bare (110) face of tungsten, reaction MoO2(acac)2 → MoO(acac)2* + O* (MoO2(acac)2 = bis(acetylacetonato)dioxomolybdenum) at a full inhibitor layer of (dimethylamino)trimethylsilane (bound by SiMe3(NMe2) → SiC5H14N* + ½ H2; 2.0 per nm²), 1.48 nm² supercell; r²SCAN+rVV10 (remark: the inhibitors move aside, over an unknown barrier); Bader atomic charge of the W atom taking part in the reaction, at the transition state: 0.30 e; Bader atomic charge of the Mo atom taking part in the reaction, at the transition state: 1.46 e; Bader atomic charge of the O atom taking part in the reaction, at the transition state: -1.18 e